Compound; Symmetry; System; Theory; Remark; net magnetization [μB/atom]
(010) NbCrCa2O6 surface; #14; d_slab = 8.2 Å; r²SCAN; not the ground state; 0.30
Ni6Co2Y4SiGe7; #121; -; optPBE-vdW; -; 0.09
(001) Ni2Pt4Co3 surface; #12; d_slab = 15.0 Å; r²SCAN; -; 1.06
(100) BiCuTlCl6 surface; #5; d_slab = 13.8 Å; PBEsol; -; 0.11
Cu3Ni8; #12; -; r²SCAN; -; 0.45
Co3Cr; -; (0001)-oriented film, roughly 8 angstroms thick; r²SCAN; doubtful: the cells may be in different spin or electronic states, so their differences needn't come from the stated change; 0.90
hexagonal gadolinium oxide; -; -; HISS; -; 2.80
(0001) cobalt surface; #191; d_slab = 8.0 Å; PBEsol; -; 1.66
PrCoGe3; I4mm; -; PBEsol+SOC; -; 0.40
Co5Pd; P-3m1; (10-10) surface, 6.6 Å film; r²SCAN; -; 1.64
VHfO4; #109; -; LDA; -; 0.17
MnCrFe4Pt2Pd4; P-1; -; PBEsol; -; 1.63
V2In2O7; #12; -; EV93; -; 0.18
(010) CoMnB2 surface; #26; d_slab = 7.9 Å; HSE06; doubtful: the cells may be in different spin or electronic states, so their differences needn't come from the stated change; 1.01
UCu2As2; P-3m1; (11-20) surface, 6.0 Å film; rVV10; -; 0.40
(100) Ni2Co2Ru surface; #12; d_slab = 7.2 Å; PBEsol; -; 0.92
(100) MoCs2OF5 surface; #107; d_slab = 6.4 Å; HSE06; -; 0.11
NiCu; R-3m; -; r²SCAN; -; 0.31
(101) Fe2EuP2 surface; #139; d_slab = 7.1 Å; PBEsol; -; 1.50
NiCo3SiGe; #31; -; r²SCAN; -; 0.47
V3Ta3SiGe2; #189; -; LDA (VWN); -; 0.21
CaFeO3; Pnma; -; r²SCAN; -; 0.78
Ni2RhFe; #139; -; HSE12s; -; 1.55
Ba2VO4; I4/mmm; (001) surface, 6.6 Å film; r²SCAN; -; 0.14
(110) Al2CuCo3 surface; #99; d_slab = 7.9 Å; r²SCAN; -; 0.80
Co2NiPd; Pmm2; -; LDA; -; 1.11
HfZrVS6; Cm; -; HSE06+D3(BJ); -; 0.11
(010) vanadyl molybdate surface; #8; d_slab = 3.7 Å; BLYP; -; 0.14
(010) FeNbP surface; #62; d_slab = 7.1 Å; r²SCAN; -; 0.60
Ag6Au2Mn; #12; -; PBEsol; -; 0.46
monoclinic FeAsO4; P21/c; -; vdW-DF; not the ground state; 0.83
(110) CoRuTiGe surface; #216; d_slab = 8.4 Å; r²SCAN; doubtful; 0.03